Task: estimate the r2SCAN result for Ag5Al3 (P-1).
Answer: spectral width of the hyperbolic regime 0.00 eV and mean imaginary part of the interband dielectric function from 800 to 2500 nm 36

Q: What does r2SCAN give for AuNb$_{2}$ (Fmmm)?
A: The spectral width of the hyperbolic regime is 0.00 eV and the mean imaginary part of the interband dielectric function from 800 to 2500 nm is 47.